Sn2KI5 (I4/mcm, #140) was studied in r²SCAN+rVV10, where its Pugh's ratio B/G equals 1.59, its speed of sound (longitudinal) equals 2.27 km s⁻¹, its S-wave velocity V_S equals 1.33 km s⁻¹, its average acoustic velocity equals 1.47 km s⁻¹, its Debye temperature equals 131 K and its amorphous limit of the lattice thermal conductivity equals 0.24 W m⁻¹ K⁻¹.

Au7Mg (I4/mmm, #139) was studied in r2SCAN meta-GGA (remark: metallic, and in good metals electrons carry most of the heat), where its Pugh's ratio B/G equals 4.86, its speed of sound (longitudinal) equals 3.27 km s⁻¹, its S-wave velocity V_S equals 1.31 km s⁻¹, its average acoustic velocity equals 1.49 km s⁻¹, its Debye temperature equals 171 K and its amorphous limit of the lattice thermal conductivity equals 0.49 W m⁻¹ K⁻¹.

Within r2SCAN meta-GGA, CaIrGaAl (C2/m) (remark: metallic, and in good metals electrons carry most of the heat) is found to have a Pugh's ratio B/G of 1.64, a speed of sound (longitudinal) of 4.07 km s⁻¹, a S-wave velocity V_S of 2.36 km s⁻¹, an average acoustic velocity of 2.62 km s⁻¹, a Debye temperature of 289 K and an amorphous limit of the lattice thermal conductivity of 0.67 W m⁻¹ K⁻¹.

Within r²SCAN+rVV10, IrTi2S6 (C2/m, #12) (remark: metallic, and in good metals electrons carry most of the heat) is found to have a Pugh's ratio B/G of 1.89, a speed of sound (longitudinal) of 3.96 km s⁻¹, a S-wave velocity V_S of 2.21 km s⁻¹, an average acoustic velocity of 2.46 km s⁻¹, a Debye temperature of 274 K and an amorphous limit of the lattice thermal conductivity of 0.65 W m⁻¹ K⁻¹.

Within r2SCAN meta-GGA, Sr2Pd3Ga4Sn (P-4m2) (remark: metallic, and in good metals electrons carry most of the heat) is found to have a Pugh's ratio B/G of 3.40, a speed of sound (longitudinal) of 3.93 km s⁻¹, a S-wave velocity V_S of 1.80 km s⁻¹, an average acoustic velocity of 2.03 km s⁻¹, a Debye temperature of 220 K and an amorphous limit of the lattice thermal conductivity of 0.55 W m⁻¹ K⁻¹.

LiMgN (Pnma) was studied in r2SCAN meta-GGA, where its Pugh's ratio B/G equals 1.20, its speed of sound (longitudinal) equals 9.50 km s⁻¹, its S-wave velocity V_S equals 5.97 km s⁻¹, its average acoustic velocity equals 6.57 km s⁻¹, its Debye temperature equals 899 K and its amorphous limit of the lattice thermal conductivity equals 2.5 W m⁻¹ K⁻¹.

NH5VBP2O9 (P2_1/c, #14) was studied in r²SCAN+U, where its Pugh's ratio B/G equals 1.47, its speed of sound (longitudinal) equals 5.86 km s⁻¹, its S-wave velocity V_S equals 3.50 km s⁻¹, its average acoustic velocity equals 3.87 km s⁻¹, its Debye temperature equals 539 K and its amorphous limit of the lattice thermal conductivity equals 1.6 W m⁻¹ K⁻¹.

VNaO2 (C2/m, #12) was studied in r²SCAN+U, where its Pugh's ratio B/G equals 1.52, its speed of sound (longitudinal) equals 7.52 km s⁻¹, its S-wave velocity V_S equals 4.45 km s⁻¹, its average acoustic velocity equals 4.93 km s⁻¹, its Debye temperature equals 671 K and its amorphous limit of the lattice thermal conductivity equals 1.9 W m⁻¹ K⁻¹.

Ni8Ge2Si (Immm, #71) was studied in r2SCAN meta-GGA (remark: metallic, and in good metals electrons carry most of the heat), where its Pugh's ratio B/G equals 2.61, its speed of sound (longitudinal) equals 5.94 km s⁻¹, its S-wave velocity V_S equals 2.99 km s⁻¹, its average acoustic velocity equals 3.36 km s⁻¹, its Debye temperature equals 445 K and its amorphous limit of the lattice thermal conductivity equals 1.3 W m⁻¹ K⁻¹.

SnRh2 (Pnma, #62) was studied in r2SCAN meta-GGA (remark: metallic, and in good metals electrons carry most of the heat), where its Pugh's ratio B/G equals 2.94, its speed of sound (longitudinal) equals 5.02 km s⁻¹, its S-wave velocity V_S equals 2.43 km s⁻¹, its average acoustic velocity equals 2.73 km s⁻¹, its Debye temperature equals 324 K and its amorphous limit of the lattice thermal conductivity equals 0.87 W m⁻¹ K⁻¹.

Zn2AuPd6 (P4_2/mnm, #136) was studied in r2SCAN meta-GGA (remark: metallic, and in good metals electrons carry most of the heat), where its Pugh's ratio B/G equals 3.85, its speed of sound (longitudinal) equals 4.34 km s⁻¹, its S-wave velocity V_S equals 1.91 km s⁻¹, its average acoustic velocity equals 2.15 km s⁻¹, its Debye temperature equals 261 K and its amorphous limit of the lattice thermal conductivity equals 0.75 W m⁻¹ K⁻¹.

Within r2SCAN meta-GGA, AgSrF4 (I4_1/a, #88) is found to have a Pugh's ratio B/G of 2.63, a speed of sound (longitudinal) of 4.01 km s⁻¹, a S-wave velocity V_S of 2.01 km s⁻¹, an average acoustic velocity of 2.26 km s⁻¹, a Debye temperature of 273 K and an amorphous limit of the lattice thermal conductivity of 0.74 W m⁻¹ K⁻¹.